{"formula": "Zr6AuBi2", "sg": "P-62m, #189", "xc": "r²SCAN", "net magnetic moment [μB per atom]": 0.0}
{"formula": "Al2SeS2", "sg": "I41md, #109", "xc": "r2SCAN+rVV10", "net magnetic moment [μB per atom]": 0.0}
{"formula": "HfH2Te", "sg": "R3m", "xc": "r2SCAN+rVV10", "net magnetic moment [μB per atom]": 0.0}
{"formula": "pyrochlore Lu2Pt2O7", "xc": "r2SCANh", "net magnetic moment [μB per atom]": 0.0}
{"formula": "RbVO3", "sg": "Pbcm, #57", "xc": "HSE06", "net magnetic moment [μB per atom]": 0.0}
{"formula": "Li2Sr2Ge5O13", "sg": "P-1, #2", "xc": "r²SCAN", "net magnetic moment [μB per atom]": 0.0}
{"formula": "La4GaSi3", "sg": "Pmm2, #25", "xc": "r²SCAN", "net magnetic moment [μB per atom]": 0.0}
{"formula": "wittichenite-type Cu3SbS3", "xc": "r2SCAN+rVV10", "net magnetic moment [μB per atom]": 0.0}
{"formula": "Y2Ir3Al", "sg": "R-3m, #166", "xc": "r²SCAN", "net magnetic moment [μB per atom]": 0.0}
{"formula": "TiSnSb", "sg": "Fddd", "xc": "PBEsol", "net magnetic moment [μB per atom]": 0.0}
{"formula": "V2NiGa", "sg": "F-43m, #216", "xc": "r²SCAN", "remark": "the magnetic order is undecided", "net magnetic moment [μB per atom]": 0.0}
{"formula": "LiBe4P3", "sg": "R-3m", "xc": "HSE06", "net magnetic moment [μB per atom]": 0.0}